DFT results

elemental silicon (Si) (Fd-3m), helium interstitial at the 90° Shockley partial, Burgers vector 1/6⟨112⟩, line along ⟨110⟩, glide plane (111), core structure: glide set, with the double-period reconstruction, one defect per 15.4 Å of line; r²SCAN; d_NN(He), bulk, q = 0: 2.40 angstrom; net charge on the helium atom from Löwdin population analysis, for the bulk defect with total charge 0: 0.06 e; relaxation volume Ω_rel in the bulk for charge state 0: 4.4 Å3